Calculated properties

With LAK on r²SCAN geometries, we obtain for an O atom (bonded to 1 In and 2 Zn; 2.91 Å from the defect) at an O vacancy (charge 0; the missing O was bonded to 1 In, 1 Ga and 1 Zn; nearest metals In at 1.6 Å, Ga at 1.7 Å, Zn at 2.2 Å, Zn at 3.0 Å and Ga at 3.6 Å) in amorphous InGaZnO4 (remark: such values missed their lab check; a learned potential made the glass) a quadrupole coupling C_Q of ¹⁷O of 5.15 MHz.